Relaxed structures from a DFT study of interstitial C near the interface of nitrided SiO2 on the polar faces of 4H-SiC

They can include metastable forms and reference structures, such as a clean host or a free molecule. Learned potentials proposed many of the starting structures, and made any amorphous part.

A periodic cell (C84H3N13O62Si122, charge -2), relaxed in HSE06:
284
Lattice="11.0972 0 0 -0.4268 11.089 0 -0.4669 -0.38 26.8402" pbc="T T T"
C 7.986 0.682 0.591
C 2.013 2.041 0.745
C 3.281 7.287 0.708
C 0.198 7.926 0.687
C 10.116 2.922 0.828
C 6.34 6.513 0.778
C 1.208 5.043 0.885
N 8.366 8.776 0.922
N 5.401 9.559 0.901
N 10.537 10.955 0.929
N 4.998 1.369 0.962
N 7.087 3.596 1.001
N 4.187 4.272 1.012
N 9.239 5.812 1.044
N 2.444 10.238 0.972
Si 9.72 1.121 1.335
Si 5.022 7.847 1.3
Si 1.987 8.538 1.349
Si 10.042 9.272 1.31
Si 7.097 10.001 1.285
Si 1.57 0.312 1.382
Si 6.677 1.887 1.376
Si 3.747 2.576 1.382
Si 0.754 3.315 1.441
Si 2.941 5.509 1.438
Si 8.043 7.068 1.434
Si 4.135 10.75 1.386
Si 8.769 4.122 1.454
Si 5.837 4.77 1.453
Si -0.166 6.235 1.481
C 9.682 1.124 3.238
C 4.989 7.767 3.216
C 1.987 8.49 3.246
C 10.125 9.228 3.224
C 7.127 10.02 3.21
C 1.574 0.37 3.27
C 6.706 1.85 3.265
C 3.708 2.584 3.278
C 0.742 3.326 3.31
C 8.828 4.079 3.321
C 5.854 4.824 3.319
C 2.878 5.559 3.308
C -0.123 6.28 3.334
C 7.977 7.051 3.304
C 4.139 10.726 3.271
Si 6.274 0.134 3.888
Si 3.284 0.863 3.901
Si 0.299 1.596 3.896
Si 8.405 2.345 3.9
Si 5.424 3.085 3.908
Si 2.452 3.824 3.92
Si 10.545 4.555 3.93
Si 7.556 5.322 3.932
Si 4.581 6.057 3.913
Si 1.588 6.781 3.914
Si 9.689 7.531 3.916
Si 6.697 8.291 3.874
Si 3.706 9 3.872
Si 0.72 9.732 3.884
Si 8.839 10.477 3.858
C 6.28 0.135 5.788
C 3.294 0.871 5.794
C 0.306 1.606 5.786
C 8.417 2.348 5.791
C 5.436 3.092 5.795
C 2.451 3.833 5.803
C 10.553 4.567 5.808
C 7.561 5.322 5.811
C 4.583 6.062 5.799
C 1.591 6.789 5.804
C 9.693 7.535 5.801
C 6.698 8.28 5.779
C 3.714 9.001 5.779
C 0.731 9.733 5.78
C 8.842 10.476 5.762
Si 1.586 0.368 6.398
Si 9.695 1.107 6.393
Si 6.711 1.858 6.415
Si 3.732 2.599 6.41
Si 0.741 3.334 6.409
Si 8.838 4.082 6.406
Si 5.855 4.823 6.421
Si 2.88 5.562 6.415
Si -0.124 6.302 6.41
Si 7.983 7.048 6.418
Si 4.997 7.782 6.418
Si 2.012 8.511 6.422
Si 10.123 9.256 6.413
Si 7.133 9.996 6.405
Si 4.145 10.727 6.411
C 1.591 0.367 8.274
C 9.697 1.107 8.269
C 6.713 1.865 8.301
C 3.739 2.607 8.286
C 0.743 3.341 8.288
C 8.835 4.093 8.276
C 5.854 4.825 8.307
C 2.884 5.566 8.291
C -0.127 6.312 8.285
C 7.988 7.046 8.308
C 4.997 7.78 8.306
C 2.012 8.513 8.318
C 10.127 9.262 8.303
C 7.133 9.997 8.295
C 4.145 10.729 8.304
Si -0.109 -0.102 8.928
Si 7.994 0.632 8.925
Si 5.004 1.37 8.93
Si 2.041 2.082 8.88
Si 10.1 2.841 8.86
Si 7.139 3.597 8.928
Si 4.15 4.333 8.943
Si 1.171 5.102 8.888
Si 9.276 5.808 8.931
Si 6.279 6.552 8.938
Si 0.299 8.024 8.949
Si 8.419 8.775 8.931
Si 5.426 9.498 8.938
Si 2.436 10.239 8.948
Si 3.294 7.283 8.954
C 2.053 2.076 10.734
C 10.095 2.843 10.704
C 1.175 5.119 10.745
C -0.099 -0.09 10.825
C 8 0.64 10.813
C 5.002 1.374 10.818
C 7.15 3.607 10.814
C 4.155 4.341 10.845
C 9.284 5.808 10.83
C 6.284 6.557 10.826
C 8.423 8.786 10.816
C 5.422 9.492 10.83
C 3.288 7.279 10.855
C 0.289 8.024 10.851
C 2.431 10.237 10.852
Si 0.742 3.345 11.136
Si 9.72 1.152 11.425
Si 6.713 1.881 11.421
Si 3.713 2.611 11.446
Si 8.877 4.07 11.434
Si 8 7.057 11.426
Si 7.129 10.007 11.436
Si 4.149 10.733 11.448
Si 1.6 0.405 11.493
Si 5.877 4.834 11.463
Si 2.853 5.551 11.493
Si -0.108 6.286 11.496
Si 4.994 7.763 11.487
Si 1.994 8.505 11.482
Si 10.126 9.288 11.46
C 0.745 3.346 12.857
C 9.742 1.182 13.314
C 6.701 1.895 13.276
C 3.7 2.629 13.338
C 8.919 4.057 13.346
C 8.011 7.072 13.283
C 7.122 10.019 13.311
C 4.151 10.722 13.326
C 5.924 4.849 13.358
C 2.835 5.519 13.428
C -0.11 6.268 13.449
C 4.977 7.739 13.403
C 1.978 8.503 13.357
C 10.119 9.324 13.353
C 1.606 0.432 13.464
Si 6.271 0.175 13.919
Si 0.375 1.852 13.879
Si 8.419 2.362 13.915
Si 2.225 3.746 13.875
Si -0.356 4.394 13.899
Si 7.681 5.344 13.908
Si 3.688 9.002 13.929
Si 8.815 10.563 13.918
Si 3.354 0.905 13.979
Si 5.441 3.143 13.952
Si 4.574 5.975 14.04
Si 9.686 7.603 13.954
Si 6.711 8.279 13.952
Si 0.718 9.761 14.044
Si 1.588 6.765 14.105
C 0.755 3.3 15.171
H 6.723 8.281 15.43
O 8.412 2.178 15.547
O 7.989 5.474 15.51
O 3.476 8.979 15.547
O 8.568 10.732 15.542
N 6.327 0.418 15.642
O 3.681 0.993 15.579
N 5.427 3.126 15.681
O 4.606 5.703 15.664
N 9.495 7.815 15.654
N 0.704 9.462 15.764
N 1.666 6.867 15.88
Si 7.94 0.739 16.178
Si 5.095 1.496 16.253
H 0.758 3.254 16.258
Si 2.106 8.542 16.311
Si 9.017 6.344 16.414
O 10.4 5.477 16.637
Si 5.033 4.491 16.698
Si -0.635 8.832 16.696
Si 0.625 6.301 17.174
O 7.933 0.804 17.745
O 3.896 3.938 17.701
O 6.161 5.149 17.673
O 8.254 6.746 17.742
O 0.003 7.71 17.694
O 4.991 1.588 17.836
O 2.437 8.751 17.839
O 9.803 9.766 17.813
O 2.434 1.843 18.508
Si 6.915 6.295 18.521
Si 3.879 2.557 18.648
O 1.162 5.689 18.587
O 6.015 7.619 18.719
O 0.435 0.617 18.916
Si 10.12 10.507 19.247
Si 7.677 0.33 19.267
O 6.109 10.259 19.315
Si 2.427 8.991 19.442
Si 5.539 8.792 19.736
O 9.073 -0.232 19.78
Si 1.863 0.976 19.848
O 2.092 10.495 19.809
O 7.495 5.722 19.901
O 3.953 8.722 19.881
Si 0.71 6.386 20.029
O 7.449 1.691 20.09
O 10.173 6.165 20.133
O 1.456 7.831 20.072
C 4.076 2.536 20.411
O -0.438 9.656 20.564
Si 8.845 5.437 20.747
O 2.945 1.816 20.886
O 8.983 3.819 20.87
O 6.092 8.391 21.196
O 0.892 0.897 21.273
Si 7.947 2.632 21.314
O 1.222 5.668 21.392
Si 5.146 2.535 21.815
O 6.584 3.343 21.811
Si 0.058 10.567 21.84
O 7.476 10.375 22.12
O 8.558 6.056 22.209
O 5.645 1.029 22.314
O 8.692 1.736 22.463
Si 6.521 9.158 22.532
O 1.226 9.896 22.78
O 9.949 10.76 22.899
Si 8.887 0.212 22.988
Si 1.377 5.713 22.987
O 4.334 2.987 23.165
O 2.007 4.311 23.433
O 7.33 8.112 23.421
O 5.297 9.754 23.393
Si 7.729 6.567 23.47
O 2.373 6.888 23.474
Si 5.281 0.206 23.626
O 6.386 5.688 23.719
O -0.007 5.978 23.787
O 3.702 0.21 23.861
Si 3.285 3.638 24.136
Si 2.003 10.362 24.111
O 8.48 -0.049 24.56
O 8.683 6.516 24.758
O 4.589 7.346 24.76
Si 2.986 7.54 24.805
O 4.149 4.764 24.938
Si 5.294 5.889 24.88
O 2.528 9.061 24.911
O 6.042 0.8 24.964
O 1.511 0.141 25.125
Si 10.147 5.998 25.093
O -0.073 2.138 25.245
O 2.614 2.596 25.187
O 8.253 2.31 25.384
Si 7.55 0.822 25.55
O 9.935 4.437 25.515
Si 1.413 1.645 25.699
Si 9.709 2.872 25.844
O -0.307 7.101 26.143
O 6.16 5.908 26.245
O 2.504 6.751 26.153
H 0.78 4.665 26.636

A periodic cell (C167H6N26O124Si244, charge +2), relaxed in HSE06:
567
Lattice="10.6704 11.089 0 -11.524 11.089 0 -0.4669 -0.38 26.8402" pbc="T T T"
C -3.523 11.781 0.583
C 7.573 11.786 0.558
C 3.289 7.291 0.714
C 0.207 7.943 0.699
C 1.607 13.146 0.727
C 2.858 18.381 0.702
C -0.229 19.03 0.694
C -0.969 2.939 0.833
C -4.764 6.521 0.765
C -9.503 13.138 0.759
C -1.394 14.022 0.825
C -5.181 17.613 0.787
C 1.216 5.054 0.895
N -2.722 8.784 0.914
N 8.376 8.783 0.917
N -5.69 9.567 0.896
N 5.41 9.565 0.896
N -0.549 10.967 0.924
N 10.548 10.966 0.93
N 4.585 12.465 0.947
C 0.788 16.146 0.883
N -1.849 5.822 1.033
N -8.647 10.248 0.966
N 2.454 10.247 0.964
N -6.517 12.464 0.954
N -4.427 14.694 0.993
N 6.671 14.698 0.997
N -7.33 15.368 1.005
N 3.769 15.373 0.995
N -2.276 16.911 1.035
Si -6.073 7.855 1.308
Si 5.028 7.858 1.315
Si -1.049 9.285 1.32
Si -3.991 10 1.29
Si 7.108 10.006 1.279
Si -1.784 12.218 1.345
Si 9.306 12.22 1.338
Si 1.563 19.636 1.349
Si -1.478 20.373 1.323
Si -3.052 7.074 1.424
Si 1.993 8.55 1.354
Si -6.958 10.756 1.395
Si 4.143 10.759 1.387
Si -9.949 11.403 1.401
Si 1.155 11.411 1.38
Si -4.841 12.99 1.379
Si 6.26 12.991 1.368
Si -7.764 13.674 1.399
Si 3.338 13.677 1.383
Si 0.343 14.419 1.444
Si 2.52 16.605 1.442
Si -3.472 18.166 1.438
Si 0.761 3.331 1.463
Si -2.324 4.136 1.462
Si 2.946 5.516 1.453
Si -0.162 6.248 1.492
Si -2.747 15.224 1.458
Si -5.68 15.865 1.461
Si 5.416 15.867 1.456
Si -0.587 17.336 1.488
C -6.107 7.774 3.218
C 4.993 7.775 3.221
C 1.992 8.497 3.246
C -0.971 9.237 3.228
C -3.968 10.028 3.209
C 7.132 10.03 3.204
C -1.837 12.221 3.238
C 9.26 12.221 3.237
C 1.564 19.585 3.246
C -1.396 20.327 3.232
C 0.746 3.333 3.322
C -2.265 4.088 3.324
C 2.883 5.564 3.316
C -0.12 6.287 3.339
C -3.121 7.056 3.296
C -6.956 10.733 3.276
C 4.144 10.734 3.268
C -9.945 11.464 3.281
C 1.154 11.468 3.266
C -4.812 12.944 3.264
C 6.288 12.945 3.257
C -7.811 13.678 3.286
C 3.289 13.681 3.274
C 0.322 14.422 3.308
C -2.691 15.175 3.32
C -5.666 15.918 3.322
C 5.43 15.92 3.319
C 2.457 16.655 3.309
C -0.545 17.377 3.336
C -3.542 18.147 3.305
Si 0.3 1.603 3.909
Si 2.454 3.83 3.933
Si -0.55 4.561 3.942
Si -3.541 5.329 3.938
Si 4.584 6.065 3.921
Si 1.59 6.788 3.923
Si -1.41 7.538 3.92
Si -4.4 8.296 3.877
Si 6.7 8.301 3.876
Si -7.39 9.005 3.882
Si 3.709 9.008 3.878
Si 0.722 9.739 3.886
Si -2.258 10.484 3.863
Si 8.84 10.486 3.864
Si -5.248 11.228 3.898
Si 5.852 11.231 3.892
Si -8.237 11.957 3.916
Si 2.863 11.96 3.904
Si -0.122 12.694 3.899
Si -3.115 13.441 3.906
Si 7.982 13.441 3.907
Si -6.096 14.179 3.916
Si 5.003 14.179 3.91
Si 2.03 14.919 3.924
Si -0.973 15.65 3.934
Si -3.965 16.418 3.938
Si 4.157 17.153 3.92
Si 1.166 17.876 3.922
Si -1.831 18.628 3.923
Si 0.296 20.824 3.895
C 0.302 1.606 5.798
C 2.449 3.835 5.813
C -0.547 4.569 5.818
C -3.539 5.325 5.816
C 4.581 6.065 5.804
C 1.588 6.793 5.809
C -1.41 7.537 5.803
C -4.404 8.282 5.784
C 6.696 8.286 5.78
C -7.387 9.005 5.789
C 3.71 9.007 5.781
C 0.727 9.738 5.78
C -2.262 10.479 5.766
C 8.839 10.48 5.768
C -5.249 11.226 5.796
C 5.851 11.229 5.791
C -8.233 11.962 5.807
C 2.865 11.965 5.795
C -0.124 12.698 5.787
C -3.112 13.44 5.795
C 7.988 13.439 5.798
C -6.091 14.183 5.801
C 5.008 14.184 5.797
C 2.024 14.926 5.805
C -0.972 15.659 5.811
C -3.965 16.415 5.814
C 4.155 17.155 5.806
C 1.163 17.882 5.811
C -1.833 18.629 5.806
C 0.302 20.825 5.791
Si 0.737 3.335 6.419
Si -2.263 4.084 6.414
Si 2.877 5.566 6.418
Si -0.128 6.305 6.415
Si -3.119 7.05 6.425
Si -6.102 7.786 6.428
Si 4.995 7.788 6.418
Si 2.008 8.516 6.423
Si -0.979 9.258 6.414
Si -3.969 9.997 6.413
Si 7.131 10.001 6.411
Si -6.956 10.728 6.424
Si 4.142 10.732 6.414
Si -9.941 11.458 6.412
Si 1.157 11.46 6.399
Si -1.831 12.198 6.394
Si 9.265 12.198 6.404
Si -4.817 12.948 6.42
Si 6.282 12.95 6.422
Si -7.795 13.689 6.419
Si 3.304 13.691 6.413
Si 0.313 14.425 6.41
Si -2.688 15.174 6.406
Si -5.671 15.915 6.423
Si 5.427 15.914 6.427
Si 2.452 16.654 6.421
Si -0.552 17.395 6.414
Si -3.543 18.143 6.419
Si 1.582 19.603 6.434
Si -1.405 20.349 6.421
C -1.404 1.105 8.285
C 0.739 3.337 8.302
C -2.268 4.09 8.287
C -5.248 4.825 8.316
C 2.879 5.565 8.296
C -0.132 6.31 8.29
C -3.116 7.046 8.317
C -6.104 7.783 8.324
C 4.993 7.784 8.307
C -9.089 8.515 8.336
C 2.007 8.515 8.319
C -0.976 9.261 8.306
C -3.972 9.993 8.31
C 7.13 9.999 8.304
C -6.958 10.729 8.326
C 4.141 10.731 8.31
C -9.937 11.455 8.297
C 1.161 11.455 8.278
C -1.83 12.193 8.272
C -4.817 12.95 8.31
C 6.282 12.955 8.311
C -7.789 13.692 8.3
C 3.31 13.696 8.291
C 0.314 14.428 8.291
C -2.692 15.18 8.275
C -5.675 15.913 8.31
C 2.455 16.656 8.3
C -0.557 17.402 8.29
C -3.539 18.139 8.31
C -1.401 20.353 8.316
Si -1.004 2.839 8.869
Si -3.965 3.596 8.937
Si 1.164 5.098 8.886
Si -1.828 5.806 8.932
Si -4.825 6.55 8.948
Si 6.276 6.554 8.928
Si 3.29 7.284 8.947
Si 0.296 8.023 8.945
Si -2.682 8.771 8.935
Si 5.423 9.502 8.938
Si 2.433 10.238 8.949
Si -11.638 10.986 8.944
Si -0.537 10.984 8.926
Si -3.531 11.717 8.924
Si 7.561 11.722 8.935
Si -6.525 12.456 8.941
Si 4.573 12.458 8.936
Si -9.487 13.169 8.893
Si 1.613 13.168 8.881
Si -1.426 13.928 8.855
Si -4.387 14.683 8.92
Si -7.38 15.419 8.939
Si 3.72 15.418 8.947
Si 0.74 16.188 8.886
Si -2.254 16.897 8.923
Si -3.109 19.866 8.938
Si -7.808 7.281 8.963
Si -5.679 9.5 8.958
Si -8.665 10.237 8.967
Si -0.133 19.113 8.956
C -1.01 2.838 10.72
C 1.165 5.11 10.748
C 1.625 13.157 10.741
C -1.432 13.924 10.703
C 0.741 16.2 10.746
C -3.958 3.603 10.832
C -1.824 5.804 10.835
C -4.824 6.553 10.846
C -2.678 8.778 10.828
C 5.418 9.494 10.835
C -0.528 10.99 10.83
C -3.526 11.72 10.819
C 7.565 11.728 10.833
C -6.529 12.46 10.848
C 4.569 12.459 10.832
C -9.473 13.159 10.763
C -4.378 14.687 10.81
C -7.378 15.422 10.849
C -2.251 16.892 10.823
C -5.245 17.645 10.817
C -3.105 19.875 10.833
C -7.817 7.275 10.872
C 3.282 7.276 10.852
C 0.285 8.017 10.852
C -5.689 9.497 10.875
C -8.672 10.234 10.893
C 2.428 10.231 10.86
C -11.628 10.995 10.859
C 3.722 15.421 10.855
C -0.146 19.11 10.867
Si 0.731 3.34 11.143
Si 0.312 14.425 11.13
Si -1.39 1.149 11.439
Si -2.232 4.068 11.435
Si -3.106 7.05 11.432
Si -3.965 9.999 11.44
Si 7.121 10.006 11.448
Si -1.803 12.232 11.415
Si -4.806 12.963 11.411
Si 6.274 12.968 11.437
Si -2.65 15.153 11.414
Si -5.651 15.921 11.427
Si -3.531 18.141 11.418
Si -5.233 4.827 11.477
Si 2.842 5.551 11.47
Si -0.12 6.281 11.481
Si -6.114 7.756 11.502
Si 4.99 7.766 11.464
Si -9.114 8.494 11.497
Si 1.988 8.5 11.477
Si -0.97 9.279 11.459
Si -6.965 10.743 11.486
Si 4.143 10.731 11.454
Si -9.932 11.49 11.511
Si 1.169 11.486 11.492
Si -7.815 13.7 11.455
Si 3.281 13.692 11.455
Si 2.419 16.63 11.484
Si -0.549 17.364 11.476
Si -1.405 20.369 11.483
C 0.737 3.333 12.87
C 0.313 14.417 12.854
C -1.371 1.177 13.339
C -3.097 7.062 13.298
C -3.966 10.007 13.329
C 7.111 10.016 13.335
C 4.138 10.716 13.345
C -1.78 12.254 13.313
C -4.812 12.97 13.283
C 6.256 12.98 13.307
C -2.615 15.136 13.333
C -5.611 15.935 13.321
C -3.527 18.148 13.283
C -2.195 4.055 13.356
C -5.194 4.839 13.393
C 2.825 5.518 13.408
C -0.125 6.256 13.438
C -6.133 7.736 13.43
C 4.973 7.74 13.378
C -9.135 8.485 13.388
C 1.97 8.489 13.364
C -0.971 9.304 13.367
C -6.97 10.749 13.44
C -7.821 13.73 13.399
C 3.263 13.705 13.364
C 2.397 16.591 13.419
C -0.564 17.336 13.425
C -1.415 20.398 13.402
C 1.17 11.507 13.482
C -9.936 11.518 13.554
Si 0.339 1.857 13.9
Si -2.696 2.364 13.924
Si 2.202 3.772 13.877
Si -0.381 4.397 13.885
Si -3.436 5.336 13.921
Si -1.417 7.583 13.95
Si 6.699 8.269 13.95
Si 3.684 8.989 13.918
Si -2.258 10.545 13.911
Si 8.799 10.558 13.946
Si -5.226 11.248 13.9
Si 5.827 11.257 13.938
Si -0.055 12.93 13.876
Si -3.084 13.444 13.898
Si -6.045 14.24 13.908
Si 1.788 14.825 13.872
Si -0.796 15.468 13.876
Si -3.863 16.417 13.876
Si 4.566 5.99 13.964
Si -4.391 8.264 13.967
Si -7.426 8.981 13.959
Si -8.212 12.038 14.016
Si 2.911 11.982 13.996
Si 4.992 14.223 13.986
Si -1.857 18.658 13.952
Si -6.55 5.964 14.055
Si 1.567 6.746 14.077
Si -10.39 9.729 14.095
Si 0.725 9.747 14.059
Si 1.125 17.801 14.065
C 0.727 3.321 15.182
C 0.308 14.389 15.168
H -4.372 8.282 15.447
H 6.699 8.253 15.43
O -3.144 5.463 15.534
O 3.487 8.931 15.542
O -3.068 13.255 15.545
O -3.627 16.497 15.499
O -2.708 2.194 15.563
O 4.622 5.73 15.602
O -7.656 8.948 15.579
O -2.452 10.708 15.567
O 8.547 10.742 15.579
O 3.211 12.064 15.619
N -1.591 7.783 15.662
N -5.111 11.46 15.655
N 5.868 11.51 15.681
N -5.919 14.246 15.672
N 4.942 14.202 15.748
O 4.112 16.77 15.695
N -2.06 18.815 15.672
N 0.734 9.433 15.808
N 1.155 17.828 15.841
N 0.285 20.476 15.845
N 1.633 6.8 15.861
O -7.88 12.366 15.853
Si -3.474 11.815 16.172
Si 7.488 11.848 16.182
Si -6.122 12.647 16.247
H 0.678 3.323 16.271
Si -8.999 8.359 16.285
Si 2.13 8.446 16.286
Si 4.624 12.564 16.282
H 0.292 14.357 16.256
Si -2.121 6.335 16.429
Si -2.603 17.354 16.41
Si -6.578 15.585 16.58
O -0.75 5.46 16.709
Si -0.622 8.784 16.687
Si 4.575 15.589 16.732
O -1.23 16.494 16.705
Si -1.084 19.803 16.696
O 3.531 3.78 17.143
Si 0.603 6.271 17.172
Si 0.136 17.288 17.164
Si -8.107 13.273 17.368
O -4.99 5.187 17.715
O -2.904 6.799 17.737
O 0.03 7.698 17.718
O -3.626 11.975 17.748
O -3.463 17.72 17.7
O -0.416 18.722 17.717
O -8.491 8.23 17.796
O 2.58 8.453 17.819
O -1.345 9.687 17.827
O 7.484 11.946 17.763
O -6.602 12.756 17.808
O 3.483 15.024 17.831
O -5.714 16.169 17.831
O -1.839 20.666 17.832
O 4.467 12.614 17.897
O -9.195 12.867 18.436
Si -4.241 6.365 18.52
Si -4.789 17.345 18.52
O 1.153 5.662 18.602
O 0.667 16.689 18.601
O 0.077 0.609 18.737
O 5.875 7.609 18.71
O -5.18 7.682 18.698
Si 3.549 13.675 18.74
O -0.157 11.736 18.807
O 2.066 13.073 18.936
O -9.18 10.314 19.098
O 5.921 10.318 19.229
Si 9.88 10.395 19.2
Si -1.089 10.469 19.21
Si 7.112 11.427 19.233
Si -8.686 8.775 19.281
O -5.093 10.351 19.28
Si -3.915 11.462 19.25
Si -9.944 11.709 19.31
Si 2.443 8.857 19.361
O 2.058 10.425 19.404
Si 1.277 11.836 19.561
Si 5.488 8.823 19.72
Si -5.621 8.856 19.716
O 8.435 10.692 19.763
O -2.53 10.869 19.769
O -3.665 5.852 19.933
O -7.219 8.862 19.942
O -7.745 15.004 19.927
O -4.168 16.78 19.902
Si 0.666 6.375 20.021
O 3.909 8.738 20.02
Si 0.196 17.428 20.007
O -0.962 6.182 20.121
O 1.397 7.838 20.081
O -4.179 12.807 20.132
O 6.942 12.755 20.125
O -1.452 17.298 20.085
O 0.957 18.888 20.069
O 4.15 13.866 20.216
O -0.836 20.95 20.541
O -0.396 9.818 20.555
C -7.154 14.325 20.576
O -2.21 3.839 20.748
Si -2.306 5.471 20.724
Si -2.767 16.563 20.702
O -2.574 14.93 20.771
O -10.033 11.971 20.917
O -4.975 8.495 21.139
O 6.263 8.504 21.091
O 0.939 11.978 21.153
Si -3.224 2.686 21.288
Si -3.513 13.735 21.295
O 1.203 5.665 21.389
O 0.68 16.73 21.387
Si -10.865 10.788 21.734
Si 4.676 13.705 21.73
Si 0.213 10.675 21.82
O 6.092 14.487 21.832
O -4.855 14.456 21.967
O -2.515 5.984 22.232
O -3.516 10.405 22.158
O 7.715 10.387 22.198
O 5.014 12.177 22.167
Si -6.195 13.657 22.192
O -3.031 17.103 22.189
O -5.995 12.1 22.293
O -2.511 1.856 22.482
Si -4.482 9.165 22.498
Si 6.661 9.21 22.473
O -2.814 12.868 22.451
O -0.512 0.254 22.669
O -9.812 10.057 22.721
O 1.302 9.941 22.765
O -0.995 11.062 22.797
O 3.552 14.215 22.751
Si 1.313 5.779 22.995
Si -2.542 11.36 23.011
Si 8.588 11.472 22.995
O -7.385 14.186 23.05
Si 0.824 16.844 22.991
O 5.372 9.822 23.215
O -3.688 8.094 23.342
O 7.337 8.103 23.386
O -5.732 9.735 23.356
O 1.875 17.982 23.437
O 1.911 4.353 23.472
Si -3.349 6.535 23.478
O 2.368 6.902 23.465
Si 4.891 11.323 23.535
O 1.387 15.438 23.513
Si -3.822 17.642 23.472
O -4.71 5.693 23.689
Si -6.21 11.217 23.68
O -5.183 16.776 23.694
O -0.554 17.185 23.749
O -0.06 6.082 23.768
O -7.775 11.287 23.92
O 3.338 11.289 23.896
Si 2.745 14.754 24.029
Si -9.089 10.378 24.142
Si 2.047 10.375 24.147
Si 3.171 3.723 24.215
O -2.921 11.071 24.569
O 8.282 11.155 24.569
O -6.548 7.318 24.652
O 4.582 7.373 24.717
Si -5.827 5.873 24.833
O -2.443 6.515 24.793
Si -8.144 7.509 24.774
Si 2.979 7.542 24.813
O 5.765 11.928 24.773
O 3.743 15.786 24.771
O -2.911 17.58 24.779
O 4.156 4.77 24.915
Si 5.288 5.93 24.889
O -8.606 9.039 24.864
O 2.521 9.06 24.925
O -5.376 11.923 24.872
Si -0.96 6.043 25.119
O -10.02 11.249 25.116
O 1.088 11.243 25.101
O 2.218 13.636 25.07
Si -1.422 17.124 25.114
O -0.061 2.167 25.246
O -0.476 13.253 25.23
O -8.911 13.665 25.172
O -2.826 2.382 25.378
O -3.234 13.421 25.358
O -1.105 4.47 25.501
Si 7.214 11.953 25.522
O -1.561 15.548 25.494
Si -3.887 11.924 25.57
Si 1.394 1.649 25.742
Si 1.005 12.749 25.691
Si -1.368 2.919 25.863
Si -1.782 13.99 25.852
O 2.533 6.73 26.148
O -0.3 7.143 26.144
O 2.099 17.82 26.136
O -0.759 18.227 26.138
O -5.015 5.9 26.218
O -5.384 17.015 26.242
H 0.783 4.676 26.646
H 0.36 15.774 26.634
